Calculated properties

Vanadium incorporated on the indium sublattice in bixbyite In$_{2}$O$_{3}$ (space group Ia-3) (on the In site with 6 O neighbours at a mean 2.19 Å, net spin 1 μB at charge +1 and 2 μB at charge 0) was studied in DD-r²SCAN + one-dimensional multiphonon theory with HSE06 coupling (remark: the carrier changes its orbital on the way; other routes probably dominate; such values missed their lab check badly, and real capture can be far faster), where its direct nonradiative multiphonon electron capture cross section at T = 300 K, initial charge state +1 equals 1.5e-15 cm².
Bi on Al's site in α-Al2O3 (space group R-3c) (charge +2, atom: Al with 6 O at 1.81 to 2.08 Å, 2.9 Å from the defect) was studied in HSE06 ΔSCF on r²SCAN geometries (remark: such values missed their lab check, which had only other elements), where its Al 2p core-level shift (CLS) referenced to the ideal bulk crystal equals 1.13 eV.
Within ωB97M-V//ωB97X-D3(BJ), the gas-phase dissociative ionization e⁻ + NbFCl3 → NbFCl2 + Cl⁺ + 2 e⁻ (remark: not checked against measurements) is found to have a thermochemical threshold at 0 K of 16.98 eV.
Within r²SCAN on HSE06 geometries, antisite nitrogen on the aluminum sublattice (N$_{\mathrm{Al}}$) in wurtzite AlN (space group P6$_{3}$mc) (charge -3, spin 1/2, about C1 symmetry, nucleus: N with 4 Al at 1.80 to 2.10 Å, 2.83 Å from the atom with the most spin) is found to have an e²Qq/h (¹⁴N) of -0.54 MHz and a Voronoi atomic spin population ρ of 0.021 electrons.
Within LAK on r²SCAN geometries, a Zn atom (neighbours O at 1.90, 1.97, 2.04 and 2.15 Å; H at 1.72 Å; nearest metal Zn at 2.76 Å; 1.72 Å from the defect) at interstitial H (charge 0; as H on metal; nearest metals Zn at 1.7 Å, In at 2.4 Å, Zn at 3.0 Å, In at 3.2 Å and Zn at 3.2 Å) in amorphous In-Ga-Zn oxide (In:Ga:Zn = 4:2:3) (remark: a learned potential made the glass; the structure isn't a minimum in HSE06; this form is never the stable one in HSE06) is found to have a s contribution to the local spin moment in the PAW sphere of -0.019 electrons, a p component of the local spin magnetization in the PAW sphere of -0.004 electrons and a d component of the site-projected spin magnetisation (PAW sphere) of 0.107 electrons.
Within PBEsol ΔSCF on r²SCAN+rVV10 geometries, a surface N atom (bonded to 5 Ti, and to Mo of the adsorbate; level with the adsorbate-free surface's top heavy atom) beside the adsorbed product of the step MoCl5 → MoCl4* + Cl* on clean (100)-oriented TiN surface (coverage 0.86 per nm²) (remark: its lab check passed, but had no case like this; the product may have lower forms) is found to have a binding energy of the N 1s photoemission line (zero at the Fermi level, calibrated using one measured line) of 397.98 eV and a XPS chemical shift of N 1s from the substrate component of 0.55 eV.
Within DLPNO-CCSD(T)/CBS//B3LYP-D4 plus ωB97M-V/SMD solvation, the HCl + Si(OH)$_{3}$(SiH$_{3}$) reaction yielding SiCl(OH)$_{3}$ + SiH$_{4}$ in water (undissociated molecules at 1 mol/L in pure water, no explicit solvent) (remark: checked against only a few measurements) is found to have a reaction free energy at 25 °C of -115.4 kJ mol⁻¹.
Within optB88-vdW//r²SCAN+rVV10, the reaction O-[C3H9Si]* + Hf(OtBu)4 → O-Hf(OtBu)3* + [C3H9Si]OtBu (Hf(OtBu)4 = tetrakis(tert-butoxo)hafnium) at a full inhibitor layer of (dimethylamino)trimethylsilane (bound by SiMe3(NMe2) + H* → SiC3H9* + C2H7N; 2.5 per nm²), less one molecule per cell, on a-HfO$_{2}$ with an OH site density of 6.7 sites/nm² (1.19 nm² cell) (remark: not checked against measurements; an unconfirmed saddle; crowded by its periodic images; one patch of a glass that a learned potential made) is found to have an activation barrier from the adsorbed state of 1.96 eV.
Within r²SCAN ΔSCF, the metal atom (of those within 4 Å) whose 1s level changes most at an O vacancy (charge +2) in amorphous In-Ga oxide (In:Ga = 1:1) (remark: not checked against measurements; a learned potential made the glass; without the cell's charged background, about 0.2 eV higher per unit of positive charge; some sites include a lasting rearrangement of the glass) is found to have a Ga 2p ⟨ΔE$_{b}$⟩ over 6 Ga sites (zero at the mean Ga binding energy of the film without defects) of -0.03 eV, a Ga 2p XPS binding-energy shift from the element's average in the defect-free film (lowest of 6 sites occupied by Ga) of -0.69 eV, a Ga 2p BE shift vs. the defect-free film's Ga mean (highest of 6 sites occupied by Ga) of 0.56 eV, an In 3d ⟨ΔE$_{b}$⟩ over 10 In sites (zero at the mean In binding energy of the film without defects) of 0.21 eV, an In 3d XPS binding-energy shift from the element's average in the defect-free film (lowest of 10 sites occupied by In) of -0.64 eV and an In 3d BE shift vs. the defect-free film's In mean (highest of 10 sites occupied by In) of 0.88 eV.
Si2Cl6 adsorbed on hydroxylated anatase TiO2(001), with 4.7 terminal OH per nm² (coverage 0.78 per nm², intact) was studied in ωB97M-V//r²SCAN+rVV10 (remark: not checked against measurements; the real surface's reconstruction is left out), where its E$_{slab}$+ads − E$_{slab}$ − E$_{ads}$,free equals -1.07 eV.
Within ωB97M-V//ωB97X-D3(BJ), the gas-phase dissociative electron attachment e⁻ + AlMe2Br → AlMeBr⁻ + CH3 (remark: not checked against measurements) is found to have a thermochemical threshold at 0 K of 1.90 eV.
an isolated system of one neutral silicon atom and one neutral tungsten atom (lowest electronic state found, relative to the separate atoms) was studied in scalar-relativistic CCSD(T) (remark: not checked against measurements), where its E$_{int}$ at R = 0.25 Å equals 9694.0 eV, its E$_{int}$ at R = 0.3 Å equals 6162.3 eV, its E$_{int}$ at R = 0.6 Å equals 804.9 eV, its E$_{int}$ at R = 0.7 Å equals 473.6 eV and its E$_{int}$ at R = 0.8 Å equals 294.4 eV.
Within r2SCAN, the substitutional-interstitial Si-C pair (Si on the Cu site) in cubic Cu (space group Fm-3m) (108-site supercell, 1.84 Å apart, sharing no host neighbours, C beside 5 Cu) is found to have an excess relaxation volume of the pair over the two separated defects combined of -0.1 Å^3, a largest displacement among the host lattice atoms of 0.15 angstrom, a net Bader charge of silicon of 0.88 e, a minimum Si-Cu distance of 2.37 angstrom, an off-center displacement of Si of 0.30 angstrom and a net Bader charge of carbon of -1.48 e.
A C atom (bonded to 3 H and Si; C-Si 1.86 Å; one of 2 alike) of intact adsorbed SiMe3(NEt2) on Ru(0001), with a quarter layer of O in hcp hollows (2×2) (coverage 0.99 per nm²) was studied in PBEsol ΔSCF on r²SCAN+rVV10 geometries (remark: not checked against measurements; the hole is probably overscreened in this small cell), where its core-level C 1s binding-energy shift (relative to C bonded to 3 H and Si in gaseous SiMe3(NEt2), after adding the adsorbate-free surface's work function) equals -0.07 eV.
Within r²SCAN+rVV10 + harmonic transition-state theory on rescaled rev-vdW-DF2 geometries and vibrations, inward oxygen diffusion at Mo$_{3}$Si(110) (Si-terminated) (the most weakly bound atom of an adsorbed layer of 4.4 O atoms/nm² (3 per cell), with the others left on the surface, from its most stable site on the surface to that up to 2.15 Å deep) (remark: not checked against measurements; the saddle leads to a state with a displaced host atom) is found to have a common logarithm of the first-order rate constant (s⁻¹) at 200 °C of -7.7, a common logarithm of the first-order rate constant (s⁻¹) at 300 °C of -4.1 and a common logarithm of the first-order rate constant (s⁻¹) at 400 °C of -1.6.
Within rev-vdW-DF2, the (101) facet of orthorhombic Rh$_{2}$Si (space group Pnma) (outer planes as cut: Rh/Rh/Rh/Si at depths of 0.0/0.2/0.4/0.7 Å, number 1 by rising energy of 2 such terminations, which differ deeper down, axes: 5.5 × 3.9 × 7.4 Å) (remark: not checked against measurements) is found to have a γ$_{surf}$ (at mid-range chemical potentials) of 2.74 J m⁻², a γ$_{surf}$ (Si-poor limit) of 2.63 J m⁻² and a γ$_{surf}$ (Si-rich limit) of 2.84 J m⁻².